Computed values

O adatom on Rh(111) precovered with 5.1 O atoms per nm², 1.57 nm² cell; rev-vdW-DF2 (remark: this method missed its lab check on clean surfaces; the clean surface's cell may differ in width); change in adsorption energy from the clean surface (positive if weaker) 0.53 eV
amorphous HfO2 surface with OH at an areal density of 6.7 nm⁻², C atom (bonded to H, C and N; one of 2 alike) of intact adsorbed 1,3-dimethylimidazol-2-ylidene, coverage 0.84 per nm²; r2SCAN on r2SCAN+rVV10 geometries (remark: one small patch, and a learned potential made the glass); Bader charge of C (ground state) 0.36 e; Bader charge of C (with the core hole, counting its charge) -0.79 e; adsorbate's gain of Bader electrons with the core hole (which overstates the charge transfer) 0.12
Si(110) slab with H atoms on the remaining surface sites, band of the antisymmetric C-H stretch of CH3 bonded to Si (2 modes per cell) at the reacting site before the step SiH2CH3* → SiH* + CH4(g) (at two bonded surface atoms (Si-SiH2CH3 and Si-H)), 1.3 nm² cell; rev-vdW-DF2; mean length of the stretching bonds 1.102 Å
Si0.5Ge0.5(100)-(2×1), with one H on each dimer atom, etch step Cl2(g) → Cl (on a further Ge) + Cl (on a further Si), with the surface's Ge-Si parted (the first reaction of Cl2 near the Ge-Si dimer bond of (*Si)2(*SiH)GeH), at a site where one Ge atom starts bonded to H at 1.54, Si at 2.40, Si at 2.41, Si at 2.44 Å, 1.22 nm² cell; rev-vdW-DF2//r2SCAN+rVV10 (remark: r2SCAN+rVV10 missed its lab check on barriers; another bond may react more easily; one random arrangement of the alloy); activation barrier (from the adsorbed state) 0.21 eV; transition-state energy (relative to the separated reactants) -0.06 eV; reverse barrier 2.94 eV; overall barrier (largest rise from any state to a later one) 0.21 eV
amorphous Ga-Zn mixed oxide with a molar Ga-to-Zn ratio of 2:1, O atom (bonded to 2 Ga at 1.84 to 1.89 Å), defect-free, quenched sample 2; HSE06 on r2SCAN geometries (remark: such values missed their lab check; a learned potential made the glass); quadrupole coupling C_Q of ¹⁷O 4.70 MHz
reaction NH* + O* → OH* + N* on Ir(211); RPBE//rev-vdW-DF2; activation barrier from the separately adsorbed reactants 1.38 eV
amorphous SiO2 surface with F at an areal density of 4.1 atoms/nm², Hf atom (bonded to 4 Cl, and to F of the surface) of intact adsorbed HfCl4, coverage 0.69 per nm²; PBEsol ΔSCF on r2SCAN+rVV10 geometries (remark: not checked against measurements; one small patch, and a learned potential made the glass; the surface is metastable, as it has a lower form; less sure for a transition metal in a compound); core-level Hf 4f7/2 binding-energy shift (relative to Hf bonded to 4 Cl in gaseous HfCl4) -0.68 eV
the aqueous oxidation of the Ge-H bond of GeH(GeH3)2-H (a cluster model of germanium) by H2O2 with NH3, 3 further explicit waters, etchant at 1 mol/L, its parts already together, one-step oxidation; ωB97M-V/SMD//B3LYP-D4 (remark: this method missed its lab check; the change with temperature is unreliable; B3LYP-D4 and ωB97M-V disagree, so the saddle may be misplaced; probably too high, as this functional overestimates saddles with a long O-O bond; ωB97M-V's barriers for Ge and SiGe are far above those from measured etch rates); Gibbs energy barrier at 80 °C (largest rise from the reactants or any minimum reached first) 164.9 kJ/mol; log10 of the Eyring rate per bond in s⁻¹ (80 °C, 1 mol/L of preassociated etchant) -11.5
Sc2O3 glass, reaction Sc-O + H2O → Sc-OH + H-O of one molecule with one Sc-O bond, at one 2.02 Å bond picked for a low transition state, with the attacked Sc bonded to 6 O, and the leaving O to 3 Sc at angles of 98° and 123° to the bond; rev-vdW-DF2 on r2SCAN+rVV10 geometries (remark: the same calculation in r2SCAN+rVV10 missed its lab check on reaction energies; a learned potential made the glass; other bonds change too; the search is unsure in glasses with a metal; the attacked bond doesn't fully break); reaction energy (from the free gas and the empty glass, negative if favourable) -0.47 eV
gas-phase reaction WCl3(NMe2)3 → WCl2(NMe2)3 + Cl; ωB97M(2)//PBE0-D3(BJ) (remark: the functionals disagree widely); bond dissociation enthalpy at 298 K 290.2 kJ/mol
gaseous TaI5; PBE0-D3(BJ); dipole moment 0.00 D; HOMO energy -7.27 eV; calculated HOMO-LUMO gap 3.41 eV; zero-point energy 8.3 kJ/mol; standard entropy at 298 K 478 J/(mol K); harmonic wavenumber of the strongest infrared band 197 cm-1
Ni substituting for Rh at the Σ3 (111)[1-10] symmetric tilt grain boundary in CsCl-type RhAl, substituting on the most open Rh site, one solute atom per 0.61 nm²; r2SCAN (remark: not checked against measurements); segregation energy from a substitutional site in bulk RhAl (negative if bound) 0.14 eV
niobium in Im-3m, exchange of a solute Cr atom with a neighboring Nb vacancy, 2.86 Å jump with fractional vector 0.5, 0.5, 0.5; PBEsol (remark: not checked against measurements); energy barrier 0.92 eV
interstitial H near the interface of Hf0.5Zr0.5O2/SiO2 on Si(001), 1.5 Å into the amorphous Hf0.5Zr0.5O2 from interface 3, the second interface of SiO2 with Hf0.5Zr0.5O2, bonded to 1 O at charge +1, bonded to 1 Hf at charge -1; HSE06 (remark: one site in one model; this method missed its lab check; includes rebonding); mass-weighted displacement ΔQ between the charge states (+1/-1) 13.2 amu^½ Å
a free-standing (001) film of 6 cation layers cut from polar orthorhombic (Pca21) ZrO2, polar axis c, 1×2 cell, with 2 × (OH⁻ added on the positive face and H⁺ added on the negative face), doped with 1 Sr for Zr and 1 O vacancy per 53 Å² cell, dopants in the outermost cation layer at the polarization's negative face; LDA on r2SCAN+rVV10 geometries (remark: not checked against measurements); solution energy (taking up rock-salt SrO and giving off monoclinic ZrO2) -1.553 eV per Sr
gas-phase reaction Hf(nPr)(NMe2)3 → Hf(NMe2)3 + nPr; PBE0-D3(BJ); Hf-C distance to the leaving ligand in the reactant 2.248 Å; total Wiberg-Mayer bond order to the leaving ligand 0.77; relaxed force constant of the bond that breaks 170 N/m; Bader charge on the leaving ligand in the reactant -0.60 e; electronic dissociation energy to unrelaxed fragments 358 kJ/mol
self-trapped holes (a peroxide at charge +2) in amorphous In-Ga oxide (In:Ga = 1:2), charge +2, as a peroxide ion, with O bonded to Ga at 2.06 Å, In at 2.36 Å, In at 2.46 Å, and O bonded to In at 2.26 Å, In at 2.32 Å; r2SCAN (remark: a learned potential made the glass); O-O bond length 1.498 Å; highest harmonic wavenumber of the defect's atoms, with the host held 846 cm-1; mean Bader charge of that O -0.72 e
ditantalum nitride in P-31m, Ti dissolved, rich limits set by the pure elements or spontaneous vacancies, ignoring other compounds; PBEsol on r2SCAN geometries (remark: not checked against measurements; a lower, disordered structure isn't counted; this route is in doubt); equilibrium activation energy of diffusion as an interstitial, from its most stable site (Ta-rich) 8.67 eV; equilibrium activation energy of diffusion as an interstitial, from its most stable site (N-rich) 10.25 eV
lanthanum-doped wurtzite Zn0.67Mg0.33O (8.33% of the cation sites) with 4.17% compensating cation vacancies, stress-free, one quasi-random Zn26Mg16La4O48 cell; r2SCAN+rVV10 (remark: not checked against measurements); electromechanical coupling kt² 11.7 %
the gas-phase dissociation AlH2(tBu)⁻ → AlH2⁻ + tBu; ωB97M-V//ωB97X-D3(BJ) (remark: not checked against measurements); dissociation energy at 0 K 2.12 eV
zinc-blende InP in F-43m, vacancy of P, charge +2, spin 1/2, about C3v symmetry, nucleus: In with 3 P at 2.51 Å, with the most spin, mean of 3 alike; PBEsol on HSE06 geometries (remark: this charge is never the stable one); net spin on the atom (in its Voronoi cell) 0.157 electrons
gas-phase dissociative electron attachment e⁻ + Ge(OMe)3 → Ge(OMe)2 + OCH3⁻; ωB97M-V//ωB97X-D3(BJ) (remark: not checked against measurements); thermochemical threshold energy at 0 K -0.08 eV
β-phase Si3N4(0001) with surface group densities of 6.0 nm⁻² (NH2) and 6.0 nm⁻² (NH), reaction N-SiH2Cl* + N2H4 → N-SiH2(NHNH2)* + HCl (co-reactant's ligand exchange; following N-H* + SiH2Cl2 → N-SiH2Cl* + HCl; the grafted Si is bonded to one NH of the surface), 1.50 nm² cell; RPBE//r2SCAN+rVV10 (remark: not checked against measurements); adsorption energy before reaction (negative if bound) 0.16 eV
a free-standing (100) film of 8 cation layers cut from antipolar orthorhombic (Pbca) ZrO2, indexed on a 10.1 × 5.3 × 5.1 Å cell, bare; r2SCAN+rVV10 (remark: not checked against measurements); surface stress along the cell's 5.08 Å edge (positive if tensile) -2.30 N/m; surface stress perpendicular to the cell's 5.08 Å edge (positive if tensile) 0.74 N/m; magnitude of the shear surface stress along the cell's 5.08 Å edge 0.01 N/m